Calculations on the reaction Si2H5* + H* → SiH2* + SiH4(g) (elimination from an adsorbed fragment; the group's SiH3 leaves with the other site's H, and its Si atom bonds to that site) at two bonded surface atoms (Si-Si2H5 and Si-H) on otherwise H-terminated Si(110) (1.25 nm² surface cell) with r2SCAN+rVV10 (remark: its k-points omit Γ, so the gap may be too wide) yield a highest occupied level of the slab (before the step, relative to vacuum) of -5.31 eV, a lowest unoccupied level of the slab (before the step, relative to vacuum) of -3.26 eV and a highest occupied level of the slab (after the step, with any gaseous product gone, relative to vacuum) of -5.09 eV.
Calculations on the etch step (*Ge)(*GeH)(*Si)SiH + HF(g) → (*GeH)(*Si)SiHF + *GeH (HF breaking the Si-Ge back bond) on hydrogen-passivated Si₀.₅Ge₀.₅(100)-2×1 surface with a single H bonded to every dimer atom (target Si bound before the step to H at 1.49 Å, another Si at 2.36 Å and two Ge neighbours at 2.40 and 2.45 Å, 2.40 Å bond severed, in-plane cell area 1.22 nm²) with r2SCAN+rVV10 (remark: its k-points omit Γ, so the gap may be too wide; one random arrangement of the alloy) yield a highest occupied level of the slab (before the step, relative to vacuum) of -5.06 eV and a lowest unoccupied level of the slab (before the step, relative to vacuum) of -3.38 eV.
Calculations on the etch step (*Ge)(*GeH)2GeH + H2(g) → (*Ge)(*GeH)GeH2 + *GeH2 (H2 breaking the Ge-Ge chain bond) on slab of Ge(110) whose top-layer atoms are each capped with one H (1.36 nm² supercell) with r2SCAN+rVV10 (remark: its k-points omit Γ, so the gap may be too wide) yield a highest occupied level of the slab (before the step, relative to vacuum) of -4.97 eV and a lowest unoccupied level of the slab (before the step, relative to vacuum) of -2.84 eV.
With r2SCAN+rVV10, we obtain for the etch step (*N)3SiF + HF(g) → (*N)2SiF2 + *NH (HF breaking the Si-N back bond) on amorphous Si₃N₄ surface with 4.3 F/nm² and 4.3 NH/nm² (Si site, starting coordination 1 F (1.58 Å) + 3 N (1.73, 1.77, 1.80 Å), rupture of the 1.80 Å bond, lateral cell area 1.16 nm²) (remark: one patch of a glass that a learned potential made; one site of one small amorphous model; the surface is metastable, as it has a lower form) a highest occupied level of the slab (before the step, relative to vacuum) of -6.24 eV, a lowest unoccupied level of the slab (before the step, relative to vacuum) of -2.20 eV, a change in the cell's outward dipole (at the transition state, from the surface before the step) of -0.19 e Å and a Hirshfeld charge of the reacting N atom (at the transition state) of -0.30 e.
Calculations on the etch step (*O)2SiF2 + PF5(g) → (*O)SiF3 + *OPF4 (PF5 breaking the Si-O back bond; once the site has reacted with 1 HF) on SiO₂(101) surface in the α-cristobalite phase with a silanol number of 4.9 OH/nm² (single silanols) (1.63 nm² supercell) with r2SCAN+rVV10 yield a highest occupied level of the slab (before the step, relative to vacuum) of -8.20 eV, a lowest unoccupied level of the slab (before the step, relative to vacuum) of -1.59 eV and a change in the cell's outward dipole (at the transition state, from the surface before the step) of -0.37 e Å.
With HSE06//r2SCAN+rVV10, we obtain for initially clean monoclinic HfO₂(1̄11) with 5.3 HBr per nm² adsorbed (surface unit cell of 1.31 nm²) (remark: a rebuilt layer, which a real surface needn't reach) a highest occupied level of the slab (relative to vacuum) of -7.70 eV and a lowest unoccupied level of the slab (relative to vacuum) of -3.38 eV.
With r2SCAN+rVV10, we obtain for the etch step *Al + *NH2 + HF(g) → *Al-F + NH3(g) (HF turning NH2 into NH3) on AlN(0001), with NH2 on three in four of the top Al atoms and NH3 on the rest (1.00 nm² cell) (remark: one edge is a state of the slab's back; the polar slab has an unscreened field) a highest occupied level of the slab (before the step, relative to vacuum) of -5.24 eV, a lowest unoccupied level of the slab (before the step, relative to vacuum) of -2.39 eV, a highest occupied level of the slab (after the step, with any gaseous product gone, relative to vacuum) of -5.24 eV and a lowest unoccupied level of the slab (after the step, with any gaseous product gone, relative to vacuum) of -2.59 eV.
With r2SCAN+rVV10, we obtain for an inhibitor layer of benzoic acid (bound by PhCOOH + OH* → C7H5O2* + H2O) on a-Al₂O₃ with an OH site density of 7.2 sites/nm² (inhibitor coverage 0.9 nm⁻² (molecules), 1.11 nm² cell) (remark: one patch of a glass that a learned potential made; the slab has a lower form) a highest occupied level of the slab (relative to vacuum) of -6.02 eV and a lowest unoccupied level of the slab (relative to vacuum) of -1.95 eV.